Computed values

thermal-mode ALD Mo on Mo(110) (precursor: Mo(PF₃)₆, co-reactant: (CH₃)₂NNH₂), doses: 10 Pa for 2 s then 100 Pa for 10 s, with 5 s purges by a mean-field microkinetic model on r2SCAN+rVV10//rev-vdW-DF2 (worse than guessing on published processes) (remark: this model missed its lab check; saturation is unsure, as dense layers rebuild the surface; no growth of Mo, with solid C favoured; that may be false, as this functional puts deposition too far uphill) → net Mo GPC at 100 °C 0.00 atoms/nm², net Mo GPC at 200 °C 0.00 atoms/nm², net Mo GPC at 300 °C 0.00 atoms/nm², net Mo GPC at 400 °C 0.00 atoms/nm²